Computed values

When an S atom (in SH; bonded to H, and to Hf of the surface; accepting an H bond from O) of reacted H2S (split into SH (on Hf) and H (on O)) on clean a-HfO₂ slab (surface concentration Γ = 0.84 nm⁻²) is calculated with r2SCAN ΔSCF on r2SCAN+rVV10 geometries (remark: its lab check passed, but had no case like this; one small patch, and a learned potential made the glass; other products may be lower), the S 2p3/2 binding energy (referenced to the vacuum level of the adsorbate-free surface, calibrated to one measured line) is 166.90 eV.